Ca6IrAg5 (#65), (100) surface plane, thickness t = 7.6 Å / DFT-HSE06 (remark: doubtful: it includes the strain energy of another functional's geometry) / surface formation energy: 0.59 J m-2
Pt2GaSi (#11) / DFT-PBEsol / density of electronic states g(E) within roughly 0.4 eV on either side of the Fermi level: 0.231 states/eV per atom
HgZn2Se3 (#9), (010) surface plane, thickness t = 12.3 Å / DFT-HSE06 / calculated bandgap: 1.93 eV
Sc4GeCBi (#11), Cd incorporated on the Bi sublattice (Cd_Bi), 1 out of 4 / DFT-PBEsol / ΔE_sub: 1.33 eV
Y3AsS2 (#164), (10-10) surface plane, thickness t = 13.6 Å / r²SCAN+rVV10 / vacuum work function: 3.44 eV
Cs2CdTiO4 (#82) / DFT-PBEsol / photon energy at which the absorption coefficient reaches 10 μm⁻¹: 4.179 eV / reflectance R at λ = 589 nm: 11.95 % / refractive index n (λ = 589 nm): 2.057 / imaginary refractive index (589 nm): 0.000 / refractive index n (λ = 193 nm): 2.033 / imaginary refractive index (193 nm): 1.145
Ga3AlPSb3 (P3m1), (11-20) surface, 4.2 Å film / DFT-r2SCAN / electron affinity (EA): 3.74 eV
LaNiGe3 (#107), (100) surface plane, thickness t = 4.4 Å / HISS (remark: doubtful: it includes the strain energy of another functional's geometry) / surface formation energy: 0.98 J m-2